compound	symmetry	system	functional	remark	result
Au₅Bi	P2/m, no. 10	-	DFT-r2SCAN	-	density of states within about 0.2 eV of the Fermi energy 0.291 states/eV per atom
W3MoSe6Te2	Pmm2	-	optB88-vdW	doubtful: it includes the strain energy of another functional's geometry	formation enthalpy -0.4 eV/atom
CsLaCdCl₆	P312, no. 149	-	DFT-HSE06	-	calculated bandgap energy 5.6 eV
MnIrCoAl	P4/nmm	+0.8% uniaxial strain along [001]	DFT-PBEsol	-	density of states within about 0.2 eV of the Fermi energy 0.652 states/eV per atom; spin polarization around the Fermi energy 85.21 %; maximum spin magnetic moment on a single atom 3.000 μB; element-resolved orbital moment for the most magnetic element 0.048 μB; energy relative to the unstrained structure 0.365 meV/atom; uniaxial stress (tension positive) 1.348 GPa
CaPtGa₆	P4/mmm, no. 123	(001) biaxial strain, ε = -1%	OFR2	-	density of states within about 0.2 eV of the Fermi energy 0.295 states/eV per atom
Au₂Cu₂O₃	I4₁/amd, no. 141	-	PBEsol+U	-	spin polarization around the Fermi energy -24.34 %
rhombohedral perovskite LaCuO₃	-	+2% strain along the [112̄0] axis, no transverse cell relaxation	DFT-PBEsol	-	density of states within about 0.2 eV of the Fermi energy 0.278 states/eV per atom; energy relative to the unstrained structure 3.033 meV/atom; uniaxial stress (tension positive) 4.700 GPa
ScPtPdCu	Pmmm, no. 47	-	PET-OMat-S (machine-learned potential)	-	softest optical mode frequency at q = 0 (negative if unstable) 119.5 cm^-1
MnMoAs₂	Pmn2₁, no. 31	spin spiral, turn angle 90°	DFT-HSE06	-	maximum spin magnetic moment on a single atom 3.664 μB
CdBH₅	C2/c, no. 15	(001) biaxial strain, ε = -1%	DFT-HSE06	-	maximum distance from Cd to its first-shell neighbors 1.836 Å
ZnAl₂S₄	P3̄m1, no. 164	-	MGGAC	-	hole conductivity effective mass (directional harmonic mean) 0.600 m_0
Sn₂Pb₃Si₃	Amm2, no. 38	-	DFT-PBEsol	-	cell volume per atom 31 Å^3/atom